Simulation summary

According to PET-MAD-S 1.6 (machine-learned potential), Zr8CuRuRh2 (No. 139) has a formation energy per atom of -0.44 eV/atom. At the PBEsol level, ScTiAuGa (P4mm) (remark: without LO-TO splitting) shows a highest Γ-point phonon frequency of 235 cm-1.